ScAg2InO4(10-10) surface in P-3m1, no. 164, 8.4 Å thick film by DFT-HSE06 -> ionization potential (IP) 6.0 eV
La3Ni2Ge2 in Immm, no. 71 by DFT-HSE06 -> DOS within ~0.2 eV of E_F 0.597 states/eV per atom
LaNi3Zn2 in Cmcm, no. 63 by DFT-r2SCAN -> E_form -0.3 eV atom⁻¹
Sc2As in P4/nmm by MACE-MPA-0 (machine-learned potential) -> bulk modulus K 85 GPa
FeNi2 in Cmcm, (001) surface, 5.2 Å film by PBEsol+DMFT -> largest screened d-shell local moment in the paramagnetic phase 2.772 Bohr magnetons, largest equal-time local magnetic moment of any d shell 2.900 Bohr magnetons
MgSnP(100) surface in P4/nmm, no. 129, 8.8 Å thick film by DFT (LDA) -> calculated band gap 0.0 eV
TaNbCr2Mo8 in C2/m, no. 12 by DFT-r2SCAN -> polycrystalline longitudinal sound velocity 6.221 km s⁻¹, shear sound speed (polycrystalline) 3.280 km s⁻¹, Debye temperature from elastic constants 439.5 K
TaCo3(0001) surface in P6_3/mmc, no. 194, 4.1 Å thick film by DFT-PBEsol -> vacuum work function 5.0 eV
ZrAuGaSn in Pmmm, Al substituting for Ga, 1 in 8 by r2SCAN+D3(BJ) -> DOS within ~0.4 eV of E_F 0.393 states/eV per atom
Hf2CoN2(001) surface in I4/mmm, no. 139, 5.8 Å thick film by rMS-RPBEl -> net magnetic moment μ 0.2 Bohr magnetons per atom
PtPdNi6 in P4/mmm, no. 123, cobalt-on-palladium substitution, 1 out of 4 by DFT-r2SCAN -> DOS within ~0.4 eV of E_F 1.049 states/eV per atom, electron spin polarization in an energy window around E_F -70.93 %, cell spin magnetic moment 23.48 Bohr magnetons, largest on-site spin moment 2.003 Bohr magnetons
Cd2SSe in I-42d by DFT-HSE06 -> elastic modulus C44 25.55 GPa, Poisson's ratio ν_H in the Hill approximation 0.357, polycrystalline longitudinal sound velocity 3.915 km s⁻¹, shear sound speed (polycrystalline) 1.846 km s⁻¹, Debye temperature from elastic constants 205.6 K
TiV3 in Cmcm, no. 63 by MEAM (force field) (remark: doubtful: it relaxed to a cell whose proportions differ from the given one's by over 8%) -> VRH shear modulus G 85.75 GPa, Young's modulus (Voigt–Reuss–Hill average) 215.2 GPa, Poisson's ratio ν_H in the Hill approximation 0.255, polycrystalline longitudinal sound velocity 6.819 km s⁻¹, shear sound speed (polycrystalline) 3.910 km s⁻¹, Debye temperature from elastic constants 526.1 K
Pb4Sn2S3Se3 in P1, no. 1, thallium-on-lead substitution (site 4 of 4), 1 out of 8 by PET-OMAD-S (machine-learned potential) -> ΔE_sub 0.4 eV
NbAu2 in P6/mmm, no. 191, silicon-on-gold substitution, 1 out of 18 by DFT-r2SCAN (remark: doubtful) -> ΔE_sub 0.7 eV
In2GaAlN4 in P-42m, no. 111, tin-on-gallium substitution, 1 out of 4 by DFT-HSE06 -> calculated largest gap near E_F 1.499 eV, calculated gap between the highest occupied and lowest unoccupied levels 0.000 eV